Simulation summary

Within HSE06, the Ga_As–Ga_As complex in zinc-blende gallium arsenide in F-43m (charge +1, spin 1/2, about Cs symmetry, nucleus: As with 4 Ga at 2.45 to 2.47 Å, 3.39 Å from the atom with the most spin, mean of 2 alike) (remark: the ground state is unsure; the isotropic part lacks core polarization; in a test radical the isotropic part was over 25% off the all-electron value) is found to have a ⁷⁵As isotropic hyperfine coupling constant a_iso of 47.3 MHz and a ⁷⁵As anisotropic hyperfine constant b (A∥ = a + 2b) of 22.8 MHz.
As on N's site next to Ca on Ga's site in wurtzite GaN in P63mc (charge +2, spin 1/2, about C1 symmetry, nucleus: As with 1 N at 1.88 Å and 2 Ga at 2.36 to 2.38 Å, part of the defect and with the most spin) was studied in HSE06 (remark: the isotropic part lacks core polarization; in a test radical the isotropic part was over 25% off the all-electron value), where its ⁷⁵As isotropic hyperfine coupling constant a_iso equals 98.7 MHz and its ⁷⁵As anisotropic hyperfine constant b (A∥ = a + 2b) equals 180 MHz.